compound; space group; functional; computed smallest valence-to-conduction band gap at the same k-point [eV]
Cs2PbSbH; P21/m; r²SCAN; 0.523